First-principles data

* Al(CH3)2Br on the (111) surface of molybdenum: r2SCAN+rVV10//rev-vdW-DF2 (remark: the same calculation in rev-vdW-DF2 missed its lab check) chemisorption or physisorption energy (negative if bound) -3.87 eV, ΔE_form (ref. Al(s), HBr(g), CH4(g), H2(g)) -3.64 eV
* atomic O on rutile SnO2(110) with no coadsorbates, 0.78 adsorbates per nm²: r2SCAN+rVV10 (remark: not checked against measurements; depends on the slab's thickness) E_slab+ads − E_slab − E_ads,free -2.25 eV, adsorption energy E_ads, with ½ E(O2) as the adsorbate reference 0.59 eV
* SiHBr3 adsorbed on Mo/Si-terminated tetragonal MoSi2(110): r2SCAN+rVV10//rev-vdW-DF2 (remark: the same calculation in rev-vdW-DF2 missed its lab check) chemisorption or physisorption energy (negative if bound) -2.31 eV, E_f [HBr(g)/SiH4(g)/H2(g) reference] -4.72 eV
* cyclo[CH2CH2CH2CH2CH2] adsorbed on Si-terminated C54-TiSi2(111): RPBE//rev-vdW-DF2 (remark: the same calculation in rev-vdW-DF2 missed its lab check) chemisorption or physisorption energy (negative if bound) 0.22 eV, formation energy (reference species: CH4(g), H2(g)) 4.33 eV
* Ru(acac)3 adsorbed on β-Si3N4(0001) with 6.0 F and 6.0 NH per nm², coverage 0.67 per nm², intact: RPBE-D3//r2SCAN+rVV10 (remark: not checked against measurements) E_slab+ads − E_slab − E_ads,free -0.62 eV
* O on freestanding ML-MoS2, 0.72 adsorbates per nm²: ωB97M-V//r2SCAN+rVV10 (remark: not checked against measurements) E_slab+ads − E_slab − E_ads,free -3.06 eV, adsorption energy E_ads, with ½ E(O2) as the adsorbate reference -0.39 eV
* Y(EtCp)3 adsorbed on hydroxylated α-Al2O3(0001), with 15.3 bridging OH per nm², molecularly adsorbed at 0.73 per nm²: HSE06-D3//r2SCAN+rVV10 (remark: not checked against measurements) E_slab+ads − E_slab − E_ads,free -1.26 eV
* ZnEt2 adsorbed on chlorinated monoclinic HfO2(-111), with 2.3 terminal Cl and 6.9 bridging Cl per nm², molecularly adsorbed at 0.76 per nm²: r2SCAN+rVV10 (remark: not checked against measurements) E_slab+ads − E_slab − E_ads,free -0.55 eV
* EtCOOH adsorbed on TiN(111), with a full layer of O in the places of the next N, coverage 1.08 per nm², intact: r2SCAN+rVV10 (remark: not checked against measurements; an idealized termination; at best metastable, as a reacted form is lower in r2SCAN+rVV10; a bond of the surface opens) E_slab+ads − E_slab − E_ads,free -0.84 eV
* BH3 adsorbed on α-quartz SiO2(0001) with 9.7 geminal silanols per nm², coverage 0.70 per nm², intact: ωB97M-V//r2SCAN+rVV10 (remark: the same calculation in r2SCAN+rVV10 missed its lab check; counts from the monomer, though the vapour can be largely dimers) E_slab+ads − E_slab − E_ads,free -0.81 eV
* SiH4 adsorbed on silicon (100)-(2×1) terminated with one Cl per dimer atom, molecularly adsorbed at 0.85 per nm²: HSE06-D3//r2SCAN+rVV10 (remark: not checked against measurements) E_slab+ads − E_slab − E_ads,free -0.18 eV
* atomic F adsorbed on bare AlN(10-10), coverage 1.08 per nm²: rev-vdW-DF2//r2SCAN+rVV10 (remark: not checked against measurements) E_slab+ads − E_slab − E_ads,free -4.76 eV, adsorption energy E_ads, with ½ E(F2) as the adsorbate reference -3.58 eV
* NH3 adsorbed on GaN(0001), with H on three in four of the top Ga atoms, coverage 0.95 per nm², intact: RPBE-D3//r2SCAN+rVV10 (remark: not checked against measurements; the slab has an unscreened polarization field) E_slab+ads − E_slab − E_ads,free -1.73 eV
* CH3Cl* on NiSi(010) (Ni/Si termination, cell with b < a < c): optB88-vdW//rev-vdW-DF2 (remark: the same calculation in rev-vdW-DF2 missed its lab check) chemisorption or physisorption energy (negative if bound) -0.42 eV, E_f [CH4(g)/HCl(g)/H2(g) reference] 0.41 eV
* atomic chlorine adsorbed on ruthenium (0001) with boron preadsorbed at 23.6 atoms/nm², surface cell area 1.02 nm²: rev-vdW-DF2 (remark: this method missed its lab check on clean surfaces; the surface itself rearranges; the layer has a lower arrangement that the search missed; the search may have missed a lower arrangement of the layer) chemisorption or physisorption energy (negative if bound) -3.37 eV, E_ads − E_ads(clean surface), positive if weaker 0.65 eV
* NiCp2 adsorbed on bare Cu(111), molecularly adsorbed at 1.14 per nm²: rev-vdW-DF2 (remark: the same calculation in r2SCAN+rVV10 missed its lab check) E_slab+ads − E_slab − E_ads,free -0.82 eV